crystal	case	theory	remark	dissociation energy at 0 K [eV]
Te(OH)2 → Te(OH) + OH (gas phase)	-	B2GP-PLYP-D3(BJ)//ωB97X-D3(BJ)	not checked against measurements	2.81
removal of one chlorine atom from an isolated IrCl2Br2 molecule to leave IrClBr2	-	ωB97M-V//ωB97X-D3(BJ)	not checked against measurements; a ground state's spin is unsure	2.18
the gas-phase dissociation n-C3F7OCH3 → n-C3F7 + OCH3	parent molecule: heptafluoropropyl methyl ether	PBE0-D3(BJ)//ωB97X-D3(BJ)	not checked against measurements	3.98
the gas-phase dissociation SH(OMe) → SH + OCH3	-	ωB97M-V//ωB97X-D3(BJ)	not checked against measurements	2.53
gas-phase dissociation SiCl(NMe2) → Si(NMe2) + Cl	-	r2SCAN-D4//ωB97X-D3(BJ)	not checked against measurements	4.46
gas-phase dissociation EtPO3H2 → CH3CH2PO2OH + H	parent molecule: ethylphosphonic acid	r2SCAN-D4//ωB97X-D3(BJ)	not checked against measurements	4.43
removal of one fluorine atom from an isolated ZrF4(NH3) molecule to leave ZrF3(NH3)	-	r2SCAN-D4//ωB97X-D3(BJ)	not checked against measurements	6.74
the gas-phase dissociation Rh(CO)(CNMe) → Rh(CNMe) + CO	CNMe: methyl isocyanide	r2SCAN-D4//ωB97X-D3(BJ)	not checked against measurements	2.06
gas-phase dissociation IrCp(chd) → IrCp + chd	chd: 1,3-cyclohexadiene	ωB97M-V//ωB97X-D3(BJ)	not checked against measurements	4.75
Mo + I dissociation channel of the isolated MoI molecule	-	CCSD(T)//ωB97X-D3(BJ)	not checked against measurements; includes a large, rough spin-orbit shift	2.53
removal of one chlorine atom from an isolated CFCl2I molecule to leave CFClI	-	ωB97M-V//ωB97X-D3(BJ)	not checked against measurements	3.20
removal of one sulfur atom from an isolated GeS2 molecule to leave GeS	-	ωB97M-V//ωB97X-D3(BJ)	not checked against measurements	2.64